Simulation summary

When hydrogen at the Σ27 (115)[1-10] symmetric tilt grain boundary in fcc Cu (1.0 solute atoms per nm²) is calculated with r2SCAN (remark: this method missed its lab check; may depend on the cell's size), the segregation energy from its most stable site in bulk Cu (negative if bound) (most stable site) is -0.14 eV.